hydroxylated α-cristobalite SiO2(101) (single silanols, 4.9 OH/nm²), band of the skeletal bend at CH bonded to two C and Ir (mixed with the skeletal bend at Ir bonded to four C and two O; the higher in wavenumber of 2 such; one mode per cell) at the reacting site after the step O-H* + Ir(EtCp)(cod) → O-Ir(cod)* + EtCpH (cod = 1,5-cyclooctadiene), 1.6 nm² cell
functional: r²SCAN+rVV10
remark: such values missed their lab check in r2SCAN+rVV10; the product may have lower forms
harmonic wavenumber: 709 cm-1